Simulation summary

At the r²SCAN level, Mo₄CoGaSe₅S₃ in Cm, no. 8 shows an average volume per atom of 19.3 A^3/atom.
At the BEEF-vdW level, Pb substituting for Ir in Sr4IrO6 in R-3c (1 in 4) (remark: doubtful: it includes the strain energy of another functional's geometry) shows a ΔE_sub of -0.06 eV.